Calculated properties

TiNb4Mo in F-43m by DFT-PBEsol → lowest zone-centre optic mode frequency (negative when imaginary) 105.6 1/cm